Computed values

When the (100) surface of MoSi2-type Au2Al (I4/mmm) (6.7 Å film) is calculated with MVS, the E_vac − EF is 4.25 eV.
We ran optB88-vdW on the (001) surface of Y2Al (Pnma) (18.7 Å film) and found that its E_vac − EF is 2.96 eV.
When the Co₄NiPd (010) surface (#38) (3.8 Å thick film) is calculated with r²SCAN, the E_vac − EF is 4.43 eV.
When the CdZr (001) surface (#129) (8.9 Å thick film) is calculated with HSE06, the E_vac − EF is 3.82 eV.
We ran HSE06 on the CuGaZr (110) surface (#216) (10.5 Å thick film) and found that its E_vac − EF is 3.91 eV.
We ran HSE06 on the Al₄CuPt (100) surface (#12) (13.4 Å thick film) and found that its E_vac − EF is 4.26 eV.
We ran r²SCAN on the CoPt₃ (100) surface (#139) (7.6 Å thick film) and found that its E_vac − EF is 5.25 eV.
We ran BLYP on a (11-20) film of YPd2Sb (about 11 Å thick (on the ordered crystal's own axes), with Ni for the outermost Pd) and found that its E_vac − EF is 3.25 eV.
We ran r²SCAN on a slab cut parallel to the (110) plane of MgTiZn₂ (t ≈ 9 Å, outermost Mg atoms replaced with Al) and found that its E_vac − EF is 4.56 eV.
When a (110) film of CoPt2Cu (about 8 Å thick) is calculated with vdW-DF2, the E_vac − EF is 5.48 eV.
When the Co₆TaTi₅ (010) surface (#65) (12.5 Å thick film) is calculated with r²SCAN (remark: doubtful), the E_vac − EF is 4.17 eV.
When the (110) surface of Ta4Ru5Zn (P4/mmm) (4.5 Å film) is calculated with r²SCAN+SOC, the E_vac − EF is 4.58 eV.
When the IrTa₄ (101) surface (#87) (9.0 Å thick film) is calculated with PBEsol, the E_vac − EF is 3.68 eV.
When the BIr₂Zn₂ (100) surface (#127) (8.5 Å thick film) is calculated with r²SCAN, the E_vac − EF is 4.33 eV.
When the BiNSr₃ (112̄0) surface (#194) (10.9 Å thick film) is calculated with PBEsol, the E_vac − EF is 2.45 eV.
We ran HSE06 on the InMg₂SnSr (100) surface (#107) (9.3 Å thick film) (remark: doubtful: the k-mesh, or the interpolation on it, may be too coarse) and found that its E_vac − EF is 3.47 eV.